Relaxed structures from a DFT study of interstitial O at the As core of the Frank partial of vacancy type in GaAs (F-43m)

They can include metastable forms and reference structures, such as a clean host or a free molecule. Learned potentials proposed many of the starting structures, and made any amorphous part.

The defect in the dipole's cell (As308Ga308O), relaxed in r2SCAN:
617
Lattice="21.3215 -21.2769 -1.8854 20.0624 21.2769 1.9412 0 0 16.0337" pbc="T T T"
Ga 10.3 -3.716 -0.051
Ga 26.284 -11.024 0.033
As 26.29 -8.569 0.034
Ga 28.537 -7.602 0.01
As 33.07 -7.438 0.035
Ga 7.861 -6.662 0.041
As 28.511 -5.196 0.024
Ga 24.006 -4.539 0.041
As 7.916 -4.199 0.03
Ga 30.556 -3.873 0.037
Ga 3.357 -2.966 0.029
As 24.099 -2.106 0.04
Ga 29.539 -1.694 0.036
Ga 26.361 -1.221 0.022
As 3.498 -0.477 0.042
As 37.714 -0.355 0.049
As 19.109 -18.344 0.09
Ga 21.495 -17.579 0.093
As 21.585 -15.116 0.072
Ga 23.94 -14.333 0.061
Ga 16.947 -14.104 0.076
As 23.969 -11.869 0.05
As 17.002 -11.64 0.068
Ga 19.347 -10.949 0.063
Ga 12.432 -10.418 0.075
As 19.379 -8.5 0.061
As 12.449 -7.968 0.085
Ga 21.699 -7.752 0.052
Ga 14.814 -7.399 0.056
Ga 35.278 -6.255 0.053
As 21.707 -5.307 0.053
As 14.848 -4.967 0.058
Ga 17.191 -4.331 0.065
As 35.284 -3.73 0.051
Ga 37.643 -2.85 0.056
As 17.244 -1.912 0.089
Ga 19.556 -1.173 0.069
Ga 12.697 -0.607 0.092
Ga 14.949 2.109 0.219
As 12.589 1.734 0.83
Ga 9.469 7.62 1.816
As 14.101 7.666 1.929
As 9.527 10.07 1.885
Ga 11.689 11.354 1.917
As 27.468 -11.758 2.05
Ga 29.683 -10.597 2.028
As 29.759 -8.138 2.037
Ga 25.148 -7.757 2.041
Ga 31.895 -6.771 2.045
As 25.149 -5.308 2.042
Ga 27.408 -4.379 2.028
As 31.89 -4.263 2.042
As 4.499 -3.855 2.032
Ga 6.887 -3.205 2.043
Ga 34.059 -2.931 2.049
As 27.725 -1.949 2.031
Ga 22.991 -1.246 2.048
As 7.152 -0.704 2.041
As 34.069 -0.306 2.041
Ga 4.813 0.303 2.023
Ga 31.875 0.991 2.03
As 22.985 1.18 2.046
Ga 25.293 1.953 2.033
As 4.965 2.815 2.016
As 32.158 3.472 2.021
Ga 34.543 4.027 2.023
As 25.299 4.359 2.024
As 18.537 4.521 2.047
Ga 27.645 4.922 2.02
Ga 20.824 5.3 2.028
As 7.347 6.248 1.953
As 34.654 6.512 2.011
As 27.724 7.354 2.005
As 20.844 7.738 1.995
Ga 30.103 7.855 2.006
Ga 23.158 8.473 1.998
Ga 16.345 8.589 1.967
As 30.125 10.31 1.997
As 23.184 10.915 1.982
As 16.311 11.031 1.952
Ga 25.524 11.59 1.988
Ga 18.616 11.866 1.966
As 25.558 14.035 1.976
As 18.639 14.322 1.956
Ga 20.978 15.1 1.966
As 21.047 17.561 1.958
As 22.678 -18.407 2.104
Ga 17.94 -17.493 2.093
As 25.118 -15.143 2.069
As 18.065 -15.014 2.079
Ga 20.425 -14.277 2.077
Ga 27.448 -14.253 2.053
As 20.48 -11.814 2.067
As 13.55 -11.346 2.069
Ga 22.814 -11.041 2.057
Ga 15.9 -10.721 2.072
As 22.84 -8.583 2.053
As 15.923 -8.271 2.072
As 8.96 -7.582 2.053
Ga 18.269 -7.623 2.066
Ga 11.313 -6.988 2.064
As 18.293 -5.187 2.07
As 11.333 -4.513 2.069
Ga 20.606 -4.452 2.059
Ga 13.736 -4.12 2.064
As 20.685 -2.016 2.063
As 13.704 -1.724 2.075
Ga 16.081 -1.078 2.081
Ga 38.955 0.453 2.051
As 16.255 1.313 2.094
Ga 18.52 2.091 2.065
Ga 7.34 3.683 2.112
Ga 14.004 5.271 2.136
As 11.581 4.786 2.53
As 12.741 1.502 3.361
As 10.86 6.909 3.668
Ga 12.908 8.297 3.91
As 12.895 10.726 3.926
As 15.151 14.255 3.945
As 17.506 17.599 3.949
As 19.972 20.875 3.949
As 12.453 -7.952 4.044
Ga 28.51 -7.568 4.033
As 33.076 -7.46 4.045
As 28.496 -5.172 4.041
Ga 24.009 -4.539 4.048
Ga 30.554 -3.87 4.044
Ga 3.356 -2.966 4.027
Ga 29.538 -1.692 4.017
Ga 26.364 -1.225 4.045
As 3.501 -0.48 4.003
Ga 1.164 0.395 3.997
As 30.535 0.501 4.038
Ga 35.362 0.514 4.037
As 26.396 1.154 4.047
Ga 15.033 2.112 4.025
As 35.62 3.044 4.031
Ga 3.745 3.652 4.001
As 28.736 4.115 4.043
As 21.913 4.451 4.04
Ga 31.124 4.474 4.037
Ga 24.219 5.189 4.044
As 31.212 6.93 4.016
Ga 33.576 7.473 4.018
As 24.271 7.618 4.002
As 17.441 7.779 3.99
Ga 26.611 8.268 3.988
Ga 19.736 8.583 4.001
As 26.642 10.7 3.986
As 19.748 11.031 3.977
Ga 29.017 11.237 3.999
Ga 15.137 11.778 3.955
Ga 22.074 11.789 3.984
As 22.117 14.244 3.973
Ga 24.469 14.952 3.982
Ga 17.47 15.13 3.957
Ga 19.875 18.397 3.957
As 19.109 -18.345 4.102
Ga 21.494 -17.583 4.108
As 21.581 -15.119 4.085
Ga 23.936 -14.339 4.076
Ga 16.945 -14.11 4.081
As 23.96 -11.873 4.064
As 17.002 -11.645 4.073
Ga 19.346 -10.951 4.07
Ga 26.269 -11.022 4.053
Ga 12.439 -10.404 4.059
As 26.278 -8.565 4.051
As 19.38 -8.501 4.068
Ga 21.701 -7.753 4.059
Ga 14.814 -7.375 4.082
Ga 7.862 -6.655 4.059
Ga 35.278 -6.261 4.059
As 21.71 -5.308 4.06
As 14.839 -4.938 4.092
Ga 17.188 -4.326 4.076
As 7.903 -4.186 4.067
As 35.284 -3.734 4.05
Ga 37.642 -2.851 4.063
As 24.1 -2.107 4.054
As 17.243 -1.907 4.068
Ga 19.555 -1.166 4.058
Ga 12.707 -0.778 4.131
As 37.713 -0.354 4.054
Ga 8.248 0.094 4.142
As 19.558 1.264 4.095
Ga 21.857 2.018 4.052
As 8.562 2.605 4.051
As 15.175 4.505 4.093
Ga 17.435 5.345 4.051
Ga 10.269 -3.654 4.166
Ga 11.04 3.105 4.227
As 10.353 -1.232 4.809
Ga 28.612 1.826 4.8
Ga 9.563 7.336 5.793
As 9.599 9.887 5.835
As 7.351 6.153 5.899
As 13.997 7.528 5.942
Ga 11.688 11.319 5.929
Ga 27.497 -14.306 6.047
As 27.488 -11.796 6.037
Ga 29.716 -10.657 5.959
As 29.773 -8.179 6.005
Ga 31.892 -6.773 6.04
Ga 27.405 -4.366 6.047
As 31.889 -4.261 6.047
As 4.471 -3.856 6.041
As 27.744 -1.941 6.046
As 34.128 -0.337 6.049
Ga 4.669 0.335 6.031
Ga 31.934 0.87 6.039
Ga 25.22 1.913 6.041
As 4.954 2.82 6
As 32.155 3.408 6.029
Ga 7.378 3.599 6.022
Ga 34.528 4.017 6.034
As 25.341 4.341 6.03
Ga 27.671 5.058 6.026
Ga 20.807 5.29 6.046
As 34.651 6.503 6.024
As 27.711 7.454 6.012
As 20.857 7.732 6.001
Ga 30.107 7.876 6.014
Ga 16.252 8.516 5.984
Ga 23.169 8.477 6.005
As 30.134 10.327 6.006
As 23.189 10.917 5.99
As 16.285 10.98 5.964
Ga 25.533 11.576 5.996
Ga 18.593 11.842 5.977
As 25.563 14.028 5.99
As 18.629 14.305 5.965
Ga 20.971 15.092 5.973
As 21.045 17.555 5.963
As 22.694 -18.407 6.114
Ga 17.936 -17.492 6.101
As 25.139 -15.146 6.075
As 18.06 -15.013 6.088
Ga 20.419 -14.276 6.085
As 20.476 -11.813 6.076
As 13.54 -11.325 6.075
Ga 22.808 -11.038 6.066
Ga 15.899 -10.734 6.077
As 22.837 -8.58 6.063
As 15.926 -8.29 6.073
Ga 25.142 -7.746 6.051
As 8.976 -7.586 6.061
Ga 18.268 -7.629 6.073
Ga 11.36 -7.101 6.072
As 25.147 -5.299 6.054
As 18.29 -5.194 6.076
As 11.412 -4.672 6.075
Ga 20.602 -4.458 6.065
Ga 13.745 -4.011 6.097
Ga 6.838 -3.175 6.063
Ga 34.074 -2.949 6.055
As 20.658 -2.025 6.068
As 13.851 -1.565 6.141
Ga 22.968 -1.257 6.056
Ga 16.2 -1.032 6.088
As 6.926 -0.642 6.083
Ga 38.962 0.451 6.06
As 22.941 1.169 6.053
As 16.047 1.371 6.135
Ga 18.381 2.108 6.082
As 18.507 4.534 6.075
Ga 13.898 5.077 6.075
As 12.105 3.435 6.375
As 10.382 -1.193 7.338
Ga 28.613 1.828 7.273
As 10.708 6.864 7.848
Ga 12.833 8.205 7.94
As 12.876 10.667 7.937
Ga 26.28 -11.021 8.036
As 26.287 -8.566 8.045
Ga 28.535 -7.601 8.021
As 33.071 -7.449 8.049
As 28.509 -5.194 8.037
As 7.917 -4.179 8.046
Ga 10.28 -3.626 7.977
Ga 3.357 -2.96 8.047
Ga 26.361 -1.22 8.039
Ga 8.334 0.201 7.965
Ga 1.165 0.397 8.036
As 30.534 0.501 8.038
As 26.398 1.158 8.036
As 35.619 3.041 8.037
Ga 3.772 3.654 8.005
As 28.736 4.121 8.013
As 21.921 4.449 8.043
Ga 31.126 4.475 8.018
Ga 24.225 5.189 8.017
As 31.213 6.932 8.017
Ga 33.573 7.487 8.022
As 24.27 7.618 8.014
As 17.447 7.778 7.985
Ga 26.61 8.267 8.034
Ga 19.741 8.581 7.994
As 26.64 10.699 8.012
As 19.75 11.029 7.982
Ga 29.013 11.237 8.009
Ga 15.113 11.758 7.959
Ga 22.075 11.788 7.991
As 15.144 14.245 7.953
As 22.113 14.243 7.98
Ga 24.463 14.951 7.986
Ga 17.465 15.127 7.965
As 17.507 17.598 7.956
Ga 19.881 18.4 7.965
As 19.997 20.878 7.958
As 19.107 -18.344 8.106
Ga 21.492 -17.579 8.108
As 21.583 -15.116 8.087
Ga 23.938 -14.334 8.073
Ga 16.947 -14.105 8.092
As 23.967 -11.87 8.064
As 17.003 -11.641 8.084
Ga 19.347 -10.949 8.08
Ga 12.432 -10.413 8.09
As 19.379 -8.5 8.077
As 12.45 -7.959 8.098
Ga 21.699 -7.751 8.069
Ga 14.816 -7.394 8.072
Ga 7.868 -6.65 8.058
Ga 35.276 -6.259 8.069
As 21.707 -5.307 8.069
As 14.848 -4.962 8.073
Ga 24.005 -4.537 8.059
Ga 17.192 -4.329 8.081
Ga 30.555 -3.873 8.051
As 35.283 -3.734 8.067
Ga 37.642 -2.852 8.072
As 24.099 -2.105 8.057
As 17.243 -1.91 8.105
Ga 29.539 -1.694 8.053
Ga 19.556 -1.172 8.085
Ga 12.699 -0.594 8.114
As 3.502 -0.474 8.061
As 37.713 -0.356 8.066
Ga 35.362 0.511 8.061
As 19.563 1.258 8.055
Ga 21.86 2.016 8.058
As 8.588 2.82 8.05
As 15.105 4.522 8.123
Ga 17.383 5.348 8.083
Ga 14.946 2.118 8.238
Ga 10.735 4.353 8.162
As 12.59 1.737 8.903
Ga 9.475 7.576 9.805
As 14.093 7.657 9.945
As 9.534 10.036 9.892
Ga 11.687 11.34 9.93
Ga 27.444 -14.246 10.028
As 27.466 -11.754 10.045
Ga 29.682 -10.597 10.022
As 29.758 -8.138 10.044
Ga 27.408 -4.379 10.043
As 4.509 -3.84 10.048
Ga 6.899 -3.175 10.05
As 27.726 -1.948 10.047
As 7.182 -0.658 10.046
Ga 4.82 0.313 10.04
Ga 31.875 0.99 10.047
As 4.971 2.817 10.027
As 32.158 3.472 10.038
Ga 7.379 3.604 10.042
Ga 34.543 4.025 10.039
As 25.3 4.359 10.041
Ga 27.646 4.922 10.037
Ga 20.822 5.301 10.045
As 7.361 6.191 9.957
As 34.654 6.51 10.027
As 27.726 7.355 10.021
As 20.845 7.74 10.011
Ga 30.105 7.855 10.023
Ga 23.16 8.477 10.014
Ga 16.339 8.584 9.982
As 30.127 10.31 10.013
As 23.189 10.92 9.999
As 16.309 11.026 9.968
Ga 25.529 11.598 10.005
Ga 18.614 11.865 9.982
As 25.565 14.046 9.994
As 18.639 14.321 9.972
Ga 20.98 15.101 9.983
As 21.048 17.562 9.975
As 22.677 -18.407 10.116
Ga 17.94 -17.493 10.11
As 25.117 -15.142 10.08
As 18.065 -15.014 10.096
Ga 20.425 -14.277 10.093
As 20.48 -11.814 10.083
As 13.552 -11.349 10.08
Ga 22.814 -11.041 10.071
Ga 15.901 -10.722 10.087
As 22.841 -8.583 10.069
As 15.925 -8.272 10.086
Ga 25.148 -7.757 10.055
As 8.962 -7.582 10.066
Ga 18.27 -7.624 10.082
Ga 11.312 -6.98 10.072
Ga 31.894 -6.771 10.054
As 25.149 -5.308 10.058
As 18.295 -5.188 10.085
As 11.329 -4.498 10.073
Ga 20.607 -4.453 10.076
As 31.889 -4.263 10.056
Ga 13.735 -4.12 10.079
Ga 34.059 -2.932 10.064
As 20.686 -2.017 10.079
As 13.705 -1.723 10.091
Ga 22.991 -1.246 10.066
Ga 16.081 -1.077 10.098
As 34.069 -0.306 10.057
Ga 38.954 0.453 10.067
As 22.986 1.18 10.063
As 16.25 1.315 10.112
Ga 25.293 1.954 10.05
Ga 18.517 2.093 10.081
As 18.534 4.523 10.064
Ga 13.99 5.263 10.151
As 11.566 4.744 10.564
As 12.736 1.494 11.422
As 10.854 6.894 11.681
Ga 12.903 8.287 11.929
As 12.893 10.72 11.942
As 12.456 -7.964 12.046
Ga 28.512 -7.569 12.043
Ga 3.356 -2.966 12.045
Ga 29.537 -1.692 12.034
As 3.502 -0.479 12.016
Ga 1.165 0.396 12.011
As 35.62 3.044 12.048
Ga 3.743 3.652 12.007
As 31.213 6.929 12.033
Ga 33.577 7.47 12.033
As 24.271 7.618 12.018
As 17.44 7.779 12.006
Ga 26.611 8.269 12.004
Ga 19.736 8.584 12.016
As 26.643 10.702 12.002
As 19.75 11.032 11.993
Ga 29.018 11.237 12.014
Ga 15.134 11.775 11.97
Ga 22.076 11.793 12
As 22.122 14.25 11.989
As 15.151 14.252 11.961
Ga 24.476 14.962 12
Ga 17.469 15.129 11.973
As 17.506 17.598 11.965
Ga 19.875 18.397 11.974
As 19.972 20.875 11.965
As 19.11 -18.344 12.118
Ga 21.497 -17.583 12.124
As 21.583 -15.119 12.101
Ga 23.937 -14.337 12.088
Ga 16.946 -14.11 12.098
As 23.961 -11.872 12.079
As 17.003 -11.645 12.089
Ga 19.347 -10.951 12.088
Ga 26.271 -11.023 12.058
Ga 12.441 -10.413 12.068
As 26.28 -8.566 12.063
As 19.381 -8.501 12.085
Ga 21.702 -7.754 12.076
As 33.075 -7.452 12.058
Ga 14.815 -7.379 12.096
Ga 7.86 -6.661 12.07
Ga 35.279 -6.257 12.074
As 21.71 -5.309 12.077
As 28.497 -5.173 12.055
As 14.841 -4.943 12.104
Ga 24.01 -4.541 12.066
Ga 17.189 -4.328 12.09
As 7.904 -4.193 12.069
Ga 30.554 -3.87 12.058
As 35.284 -3.732 12.066
Ga 37.642 -2.849 12.08
As 24.101 -2.108 12.071
As 17.244 -1.909 12.083
Ga 19.556 -1.167 12.073
Ga 26.364 -1.227 12.063
As 37.713 -0.354 12.07
As 30.535 0.5 12.056
Ga 35.362 0.514 12.053
As 26.396 1.152 12.063
As 19.558 1.263 12.109
Ga 21.857 2.018 12.067
Ga 15.037 2.11 12.05
As 8.56 2.603 12.075
As 28.736 4.114 12.06
As 15.165 4.504 12.111
As 21.912 4.451 12.056
Ga 31.124 4.473 12.054
Ga 24.219 5.189 12.061
Ga 17.428 5.345 12.066
Ga 10.273 -3.678 12.179
Ga 12.708 -0.801 12.154
Ga 8.256 0.088 12.184
Ga 11.033 3.102 12.301
As 10.361 -1.27 12.836
Ga 28.612 1.826 12.817
Ga 9.553 7.376 13.785
As 9.592 9.915 13.842
As 7.329 6.221 13.896
Ga 11.688 11.332 13.94
Ga 29.715 -10.643 13.975
As 29.772 -8.168 14.022
Ga 4.668 0.327 14.046
As 4.945 2.82 14.011
As 32.155 3.408 14.046
Ga 7.329 3.692 13.952
As 25.341 4.34 14.046
Ga 27.671 5.057 14.042
As 34.652 6.503 14.041
As 14.002 7.532 13.961
As 27.71 7.452 14.028
As 20.856 7.731 14.017
Ga 30.107 7.873 14.03
Ga 16.256 8.519 14
Ga 23.168 8.475 14.021
As 30.134 10.324 14.021
As 23.187 10.916 14.006
As 16.286 10.983 13.98
Ga 25.532 11.574 14.012
Ga 18.594 11.843 13.993
As 25.561 14.025 14.005
As 18.629 14.306 13.98
Ga 20.971 15.092 13.989
As 21.045 17.556 13.979
As 22.696 -18.406 14.132
Ga 17.937 -17.491 14.118
As 25.137 -15.142 14.092
As 18.062 -15.012 14.105
Ga 20.421 -14.276 14.102
Ga 27.482 -14.276 14.064
As 20.478 -11.813 14.093
As 27.485 -11.777 14.054
As 13.539 -11.326 14.091
Ga 22.811 -11.039 14.084
Ga 15.899 -10.735 14.093
As 22.84 -8.581 14.081
As 15.925 -8.291 14.09
Ga 25.146 -7.753 14.069
As 8.974 -7.594 14.075
Ga 18.267 -7.63 14.09
Ga 11.365 -7.137 14.077
Ga 31.893 -6.767 14.056
As 25.15 -5.304 14.071
As 18.29 -5.195 14.092
As 11.424 -4.723 14.071
Ga 20.602 -4.459 14.082
Ga 27.407 -4.371 14.064
As 31.889 -4.256 14.064
Ga 13.746 -4.027 14.112
As 4.461 -3.873 14.056
Ga 6.829 -3.215 14.065
Ga 34.074 -2.947 14.072
As 20.658 -2.026 14.085
As 27.745 -1.944 14.063
Ga 22.968 -1.258 14.073
Ga 16.203 -1.037 14.104
As 6.903 -0.699 14.078
As 34.129 -0.336 14.066
Ga 38.963 0.452 14.076
Ga 31.935 0.87 14.056
As 22.941 1.168 14.069
Ga 25.22 1.912 14.057
Ga 18.385 2.107 14.098
Ga 34.528 4.017 14.051
As 18.505 4.533 14.09
Ga 13.9 5.081 14.102
Ga 20.805 5.289 14.061
As 13.857 -1.582 14.159
As 16.055 1.366 14.153
As 12.088 3.474 14.447
Ga 28.612 1.827 15.29
As 10.418 -1.329 15.355
As 10.703 6.998 15.861
Ga 8.355 -0.076 15.975
O 9.116 1.596 15.971
Ga 3.773 3.657 16.023
As 28.735 4.121 16.03
Ga 31.125 4.475 16.035
Ga 24.224 5.187 16.033
As 31.212 6.932 16.034
Ga 33.573 7.487 16.039
As 24.268 7.616 16.03
As 17.448 7.778 16.002
Ga 12.862 8.249 15.956
Ga 26.608 8.264 16.05
Ga 19.741 8.579 16.011
As 12.881 10.697 15.953
As 26.637 10.695 16.028
As 19.747 11.027 15.999
Ga 29.01 11.231 16.025
Ga 15.121 11.772 15.975
Ga 22.071 11.783 16.007
As 22.106 14.236 15.997
As 15.147 14.254 15.969
Ga 24.454 14.938 16.003
Ga 17.468 15.131 15.981
As 17.509 17.601 15.973
Ga 19.882 18.401 15.982
As 19.998 20.879 15.973
Ga 1.163 0.397 16.052
As 30.534 0.5 16.055
Ga 35.363 0.512 16.078
As 26.397 1.157 16.052
As 19.564 1.257 16.072
Ga 21.861 2.015 16.074
As 35.62 3.042 16.055
As 8.566 3.276 16.063
As 21.92 4.448 16.059
As 15.113 4.517 16.143
Ga 17.386 5.347 16.101
Ga 10.745 4.569 16.159
